Within HSE06, a F dopant on an O site (F(O)) in orthorhombic copper sesquioxide (Cu2O3) (space group Fdd2) (8a position with (x, y, z) = (0, 0, 0.08)) (remark: further charges may be stable) is found to have a charge-state transition level (0/+1) referenced to the VBM of 0.67 eV and a charge-state transition level (0/+1) under the CBM of 0.88 eV.

A (01-15)-oriented surface of rhombohedral barium cobalt arsenate (BaCo2(AsO4)2) (space group R-3) (outermost layer O, subsurface O, from the bulk band edges) was studied in r²SCAN+U, where its ionization potential equals 7.00 eV.

An O dopant on a S site (O(S)) in cubic BiRhS (bismuth rhodium sulfide) (space group P2_13) (growth conditions giving the lowest defect formation energy) was studied in r²SCAN with HSE06 band edges, where its defect formation energy with E_F halfway between the VBM and CBM equals 1.22 eV.

Within r²SCAN+rVV10, a (11-20)-oriented surface of cinnabar-type mercury(II) selenide (outermost layer Hg, subsurface 2 Se and 2 Hg, from the bulk band edges) is found to have an ionization potential of 5.55 eV. As measured, HgSe (F-43m) has an ionisation energy of 5.8 eV (photoelectric threshold).